At the HISS level, a gallium dopant on a zinc site (Ga_{Zn}) in ZnNiIrBa (R3m, No. 160) (1/8 substitution) shows an electronic DOS in a window of about ±0.4 eV centered on the Fermi energy of 0.382 states/eV per atom.
At the LDA+SOC level, CuAu5Mg4 (P4/mmm, No. 123) shows an electronic DOS in a window of about ±0.4 eV centered on the Fermi energy of 0.281 states/eV per atom.